With GGA-PBEsol, we obtain for LaTlS2 in R-3m a formation energy of -1.50 eV per atom.

Calculations on L12 Pd<sub>3</sub>Au in No. 221 with MACE-MPA-0 (machine-learned potential) yield a formation energy of -0.05 eV per atom.

Calculations on Mo2TiC3 in I4/mmm with vdW-DF2 yield a formation energy of -0.25 eV per atom.

With r²SCAN+D3(BJ), we obtain for Ca<sub>3</sub>NF<sub>3</sub> in No. 221 a formation energy of -3.14 eV per atom.

Calculations on TaCu<sub>2</sub> in No. 139 with SevenNet-0 (machine-learned potential) (remark: doubtful: it relaxed to a cell whose proportions differ from the given one's by over 8%) yield a formation energy of 0.14 eV per atom.

Calculations on FrLiHgTeSe in No. 20 with vdW-DF-cx (remark: doubtful: it includes the strain energy of another functional's geometry) yield a formation energy of -0.82 eV per atom.

Calculations on Mo<sub>4</sub>Ni<sub>3</sub> in No. 191 with GGA-PBEsol yield a formation energy of -0.01 eV per atom.

With DFT-LDA, we obtain for HfZrTiSe<sub>6</sub> in No. 149 a formation energy of -1.26 eV per atom.

Calculations on KRb3Tl4S4 in P3m1 with GGA-PBEsol yield a formation energy of -0.70 eV per atom.

With OFR2, we obtain for MgYPdCu in No. 216 a formation energy of -0.46 eV per atom.

With GGA-PBEsol, we obtain for Rb<sub>2</sub>SnCl<sub>2</sub>I<sub>4</sub> in No. 12 a formation energy of -1.23 eV per atom.

Calculations on vacancy-ordered double perovskite Cs<sub>2</sub>HfBr<sub>6</sub> with GGA-PBEsol yield a formation energy of -1.84 eV per atom. In the lab, it shows a formation enthalpy of -1793 kJ/mol (298 K).

Calculations on ZrSi<sub>5</sub>C<sub>6</sub> in No. 146 with RPA@r²SCAN yield a formation energy of -0.20 eV per atom.

Calculations on IrCuAl6 in P4/mmm with HSE (remark: doubtful: it includes the strain energy of another functional's geometry) yield a formation energy of -0.30 eV per atom.

With GGA-PBEsol, we obtain for W2NbSb in P42/mmc a formation energy of 0.14 eV per atom.

With r²SCAN, we obtain for Mg2Cd2SeTe3 in Amm2 a formation energy of -0.87 eV per atom.

With PBEsol+D3, we obtain for AgInSTe in No. 24 (remark: doubtful: it includes the strain energy of another functional's geometry) a formation energy of -0.31 eV per atom.

With GGA-PBEsol, we obtain for CsZnTlCl<sub>4</sub> in No. 107 a formation energy of -1.38 eV per atom.

Calculations on LiBiS in P21/m with DFT-LDA yield a formation energy of -0.77 eV per atom.

Calculations on MgAg<sub>6</sub>Al in No. 123 with GGA-PBEsol yield a formation energy of -0.13 eV per atom.

Calculations on Hf<sub>3</sub>Ag<sub>2</sub>AuZn<sub>6</sub> in No. 71 with SOGGA yield a formation energy of -0.15 eV per atom.

Calculations on GaAlB2As3P in Pm with HSE yield a formation energy of -0.15 eV per atom.

Calculations on ZrMoS<sub>4</sub> in No. 6 with rVV10 yield a formation energy of -1.13 eV per atom.

Calculations on Y2CN2O2 in P63/mmc with r²SCAN yield a formation energy of -2.43 eV per atom.

With RPA@PBEsol, we obtain for Ba<sub>2</sub>Rh in No. 225 (remark: doubtful: it includes the strain energy of another functional's geometry) a formation energy of -0.10 eV per atom.

Calculations on CaF<sub>2</sub> in No. 62 with r²SCAN yield a formation energy of -4.23 eV per atom. Experiment gives CaF2 (Fm-3m) a formation enthalpy of -1220 kJ/mol (298 K).

Calculations on Be4CdS5 in I-4m2 with HSE (remark: doubtful: it includes the strain energy of another functional's geometry) yield a formation energy of -1.06 eV per atom.

With PET-MAD-S 1.6 (machine-learned potential), we obtain for YCu<sub>4</sub>Al in No. 216 a formation energy of -0.29 eV per atom.

With PET-OMat-S (machine-learned potential), we obtain for BaRhCoAs<sub>2</sub> in No. 119 a formation energy of -0.69 eV per atom.

Calculations on In<sub>4</sub>PBi<sub>2</sub>Sb in No. 115 with PET-OMAD-S (machine-learned potential) yield a formation energy of 0.00 eV per atom.

With PET-OMat-S (machine-learned potential), we obtain for SrCu<sub>2</sub>SiTe<sub>4</sub> in No. 23 a formation energy of -0.43 eV per atom.

With GGA-PBEsol, we obtain for TaRu in No. 62 a formation energy of -0.23 eV per atom.